formula & case & functional & remark & log10 of the forward rate constant in s⁻¹ (200 °C) & log10 of the forward rate constant in s⁻¹ (300 °C) & log10 of the forward rate constant in s⁻¹ (400 °C) \\
\hline
reaction Ru(dmbd)(CO)3* → Ru(CH3C(CH2)C(CH2)CH2)(CO)3* + H* on Al-terminated RuAl(100) precovered with 1.9 CH3CH(CH2)CH3 per nm² & 1.61 nm² cell, dmbd: 2,3-dimethylbutadiene & harmonic transition-state theory on RPBE//rev-vdW-DF2 & DFT didn't follow the whole path; may be too fast, as any rise to the separated fragments isn't counted; the reactant is unbound in this method, so this means little & -6.7 & -3.5 & -1.2 \\